DFT results

Calculations on tetragonal Na3RuH7 in #136 with r2SCAN yield a rms displacement at 298 K (Na, c) of 0.169 Å, a rms displacement at 298 K (Na, perpendicular to c) of 0.147 Å, a rms displacement at 298 K (Ru, c) of 0.100 Å, a rms displacement at 298 K (Ru, perpendicular to c) of 0.095 Å, a rms displacement at 298 K (H, c) of 0.200 Å and a rms displacement at 298 K (H, perpendicular to c) of 0.188 Å.
Calculations on Ca3In2As4 in Pnnm with r2SCAN+rVV10 yield a rms displacement at 298 K (Ca, a) of 0.132 Å, a rms displacement at 298 K (Ca, b) of 0.100 Å, a rms displacement at 298 K (Ca, c) of 0.097 Å, a rms displacement at 298 K (In, a) of 0.101 Å, a rms displacement at 298 K (In, b) of 0.092 Å and a rms displacement at 298 K (In, c) of 0.096 Å.